Computed values

crystal, symmetry, method, ΔHf [eV/atom]
NpF5, I4/m, r2SCAN+rVV10, -3.57
Fr2NaLuBr6, Fm-3m, r2SCAN+rVV10, -2.06
Ba8In6O17, C2/m, DFT (r2SCAN), -2.31
ZrNiRhZn, I-4m2, DFT (r2SCAN), -0.59